Computed values

When a neutral vacant phosphorus site (Va_P) (site 1 of 5) in Ga3Al3P5Sb in P3m1 (36-atom host supercell, chemical potentials taken from the elemental phases) is calculated with DFT-PBEsol, the formation enthalpy is 3.68 eV.
We ran PET-OMat-S (machine-learned potential) on a neutral vacant gallium site (Va_Ga) in BaPd3Ga2 in P6/mmm (36-atom host supercell, chemical potentials taken from the elemental phases) and found that its formation enthalpy is 1.43 eV.
When a neutral vacant indium site (Va_In) (site 3 of 3) in In5GaP6 in C222 (24-atom host supercell, chemical potentials taken from the elemental phases) is calculated with MACE-MPA-0+D3(BJ) (machine-learned potential), the formation enthalpy is 2.91 eV.
We ran MACE-MPA-0 (machine-learned potential) on a neutral vacant lanthanum site (Va_La) in Mg5LaAg4 in P4/mmm (40-atom host supercell, chemical potentials taken from the elemental phases) and found that its formation enthalpy is 1.06 eV.
We ran hybrid DFT (HSE06) on a neutral vacant copper site (Va_Cu) in PtCuTe4 in P2/m (48-atom host supercell, chemical potentials taken from the elemental phases) (remark: doubtful: it includes the strain energy of another functional's geometry) and found that its formation enthalpy is 0.70 eV.
We ran PET-OMAD-S (machine-learned potential) on a neutral vanadium-on-aluminum antisite defect in 211 MAX phase V2AlC (32-atom host supercell, chemical potentials taken from the elemental phases) and found that its formation enthalpy is 1.07 eV.
When a neutral hafnium-on-copper antisite defect (Hf_Cu) in Hf4CuZn in P4/mcc (24-atom host supercell, chemical potentials taken from the elemental phases) is calculated with MACE-MPA-0 (machine-learned potential), the formation enthalpy is 1.04 eV.
When a neutral antimony-on-gallium antisite defect (Sb_Ga) (site 4 of 7) in Ga7As3Sb4 in Cm (42-atom host supercell, chemical potentials taken from the elemental phases) is calculated with optPBE-vdW (remark: doubtful: it includes the strain energy of another functional's geometry), the formation enthalpy is 1.89 eV.
When a neutral vacant yttrium site (Va_Y) (site 1 of 2) in Y2HfZrN4 in P2/m (64-atom host supercell, chemical potentials taken from the elemental phases) is calculated with TM (remark: doubtful: it includes the strain energy of another functional's geometry), the formation enthalpy is 3.35 eV.
We ran DFT (r2SCAN) on a neutral aluminum-on-yttrium antisite defect (Al_Y) in YScPt4Al2 in P-6m2 (32-atom host supercell, chemical potentials taken from the elemental phases) and found that its formation enthalpy is 1.83 eV.
We ran vdW-DF-C09 on a neutral vacant barium site (Va_Ba) (next to 6 Ag and 1 Ga) in Ba4Ag3Ga in Pmm2 (32-atom host supercell, chemical potentials taken from the elemental phases) (remark: doubtful: it includes the strain energy of another functional's geometry) and found that its formation enthalpy is 2.59 eV.
We ran DFT (r2SCAN) on a neutral arsenic-on-antimony antisite defect (As_Sb) in Sc2AsSb in P63/mmc (32-atom host supercell, chemical potentials taken from the elemental phases) and found that its formation enthalpy is -0.67 eV.
We ran SCAN+rVV10 on a neutral vacant copper site (Va_Cu) (next to 2 Ag, 5 Al and 5 Cu) in AgCu2Al5 in Cm (24-atom host supercell, chemical potentials taken from the elemental phases) (remark: doubtful: it includes the strain energy of another functional's geometry) and found that its formation enthalpy is 0.85 eV.
When a neutral Mg vacancy in MgAl2Se4 in P-42m (28-atom cell, from the pure elements) is calculated with hybrid DFT (HSE06) (remark: doubtful: it includes the strain energy of another functional's geometry), the formation enthalpy is 4.15 eV.
When a neutral vacant sulfur site (Va_S) in K2MoO3S in C2/m (28-atom host supercell, chemical potentials taken from the elemental phases) is calculated with DFT (r2SCAN), the formation enthalpy is 3.33 eV.
We ran PET-OMat-S (machine-learned potential) on a neutral phosphorus-on-aluminum antisite defect (P_Al) (site 4 of 5) in InAl5P3Sb3 in P3m1 (48-atom host supercell, chemical potentials taken from the elemental phases) and found that its formation enthalpy is 1.71 eV.